First-principles data

InMg5(10-10) surface in #189 (thickness t = 4.8 Å) was studied in r²SCAN (remark: doubtful: it includes the strain energy of another functional's geometry), where its surface energy equals 0.82 J/m².

Within PBE, a substitutional boron impurity at the silicon site (site 1 of 3) in WSiC2 in #156 (16.7% B-doped) is found to have a density of states within about 0.4 eV of the Fermi level of 0.339 states/eV per atom.

A neutral germanium-on-silicon antisite defect in Ge2Si in #74 (supercell of 30 atoms) was studied in PBEsol, where its mean outward shift of the defect site's first shell of neighbours equals 0.041 Å and its largest shift of a host atom equals 0.041 Å.

Within PBEsol, a free-standing 2D crystal of GaInTe2 is found to have an ionization potential of 5.44 eV.